First-principles data

We ran r2SCAN on HSE06 geometries on nitrogen substituting for oxygen complexed with nitrogen substituting for oxygen in ZrHfO4 [Pc, #7] (polar orthorhombic phase, Hf and Zr in alternate (001) planes, charge -1, spin 1/2, on the O site with 2 Hf and 1 Zr at a mean 2.11 Å and the O site with 2 Hf and 2 Zr at a mean 2.19 Å, about C1 symmetry, nucleus: O with 2 Zr at 2.02 to 2.22 Å and 1 Hf at 2.11 Å, 2.86 Å from the atom with the most spin) (remark: this charge is never the stable one; in a test radical the isotropic part was over 25% off the all-electron value) and found that its a_iso(¹⁷O) is -10.1 MHz and its anisotropic ¹⁷O hyperfine coupling constant b (A∥ = a + 2b) is -3.94 MHz.